Computed values

When the (11-20) surface of YGa3Al2 (space group P-3m1) (11.3 Å film) is calculated with r²SCAN, the density of states within about 0.2 eV of the Fermi level is 0.485 states/eV per atom.
We ran LDA on a (100) slab of La$_2$NBi (slab thickness of about 7 Å) and found that its density of states within about 0.2 eV of the Fermi level is 0.357 states/eV per atom.
When the (110) surface of Mg4ScRh5 (space group P4/mmm) (4.4 Å film) is calculated with rMS-RPBEl, the density of states within about 0.2 eV of the Fermi level is 1.083 states/eV per atom.
We ran r2SCAN+SOC on Sr$_2$Pd$_2$Ag (space group #127) (remark: doubtful) and found that its density of states within about 0.2 eV of the Fermi level is 0.471 states/eV per atom.
When Pd$_7$SnP$_2$ (space group #69) is calculated with AM05, the density of states within about 0.2 eV of the Fermi level is 0.466 states/eV per atom.
When the (100) surface plane of Ni$_3$B (space group #63) (4.1 Å thick film) is calculated with r²SCAN, the density of states within about 0.2 eV of the Fermi level is 1.138 states/eV per atom.
When the (10-10) surface of kotulskite (PdTe) (space group P63/mmc) (10.8 Å film) is calculated with LDA, the density of states within about 0.2 eV of the Fermi level is 0.471 states/eV per atom.
We ran MS1 on SrRuGa (space group #129) and found that its density of states within about 0.2 eV of the Fermi level is 0.563 states/eV per atom.
We ran BEEF-vdW on the (110) surface of La2RhSn4 (space group Amm2) (4.8 Å film) and found that its density of states within about 0.2 eV of the Fermi level is 0.639 states/eV per atom.
When the (001) surface plane of TiVN (space group #14) (8.6 Å thick film) is calculated with MS-B86bl, the density of states within about 0.2 eV of the Fermi level is 0.732 states/eV per atom.
When TaMoN (space group #8) is calculated with MVS, the density of states within about 0.2 eV of the Fermi level is 0.576 states/eV per atom and the mean Fermi velocity is 3.551 10⁵ m/s.
We ran HSE on a (101) slab of ZrTiAg (ca. 10 Å thick, outermost silver exchanged for zinc) and found that its density of states within about 0.2 eV of the Fermi level is 0.549 states/eV per atom, its spin polarisation near the Fermi level is -4.16 % and its largest spin moment on one atom is 1.105 μB.
We ran GGA-PBEsol on a (111) slab of Cr$_2$Pt$_6$B (roughly 14 angstroms thick, using the ordered phase's crystallographic axes, outermost chromium atoms replaced by tungsten) and found that its density of states within about 0.2 eV of the Fermi level is 0.766 states/eV per atom, its spin polarisation near the Fermi level is 57.72 % and its largest spin moment on one atom is 3.475 μB.
When NbVB (space group #139) is calculated with WC, the density of states within about 0.2 eV of the Fermi level is 0.473 states/eV per atom.
We ran r²SCAN on the (11-20) surface of IrNiSi4 (space group R-3m) (5.9 Å film) and found that its density of states within about 0.2 eV of the Fermi level is 0.436 states/eV per atom.
We ran HSE on the (0001) surface plane of Au$_2$Sb (space group #194) (8.6 Å thick film) and found that its density of states within about 0.2 eV of the Fermi level is 0.300 states/eV per atom.
When the (101) surface plane of Sr$_4$Zn (space group #87) (14.9 Å thick film) is calculated with r²SCAN, the density of states within about 0.2 eV of the Fermi level is 1.181 states/eV per atom.
When the (100) surface plane of TaRh$_2$ (space group #65) (5.8 Å thick film) is calculated with r²SCAN, the density of states within about 0.2 eV of the Fermi level is 0.593 states/eV per atom.
We ran r²SCAN on the (100) surface plane of B11 TiAu (8.3 Å thick film) and found that its density of states within about 0.2 eV of the Fermi level is 0.983 states/eV per atom.
When the (010) surface of La4AuBr5 (space group C2/m) (8.1 Å film) is calculated with HSE, the density of states within about 0.2 eV of the Fermi level is 0.419 states/eV per atom.
When the (100) surface plane of CoPd$_5$ (space group #65) (3.8 Å thick film) is calculated with r²SCAN, the density of states within about 0.2 eV of the Fermi level is 1.053 states/eV per atom, the spin polarisation near the Fermi level is -35.37 % and the largest spin moment on one atom is 2.438 μB.
We ran r²SCAN on the (100) surface plane of RuPdO$_4$ (space group #65) (9.5 Å thick film) and found that its density of states within about 0.2 eV of the Fermi level is 0.634 states/eV per atom.
When ScIr$_2$Ga$_4$ (space group #166) is calculated with GGA-PBEsol, the density of states within about 0.2 eV of the Fermi level is 0.454 states/eV per atom.
We ran HSE on the (10-11) surface plane of NiCu$_8$Ga$_6$ (space group #148) (11.0 Å thick film) and found that its density of states within about 0.2 eV of the Fermi level is 0.265 states/eV per atom.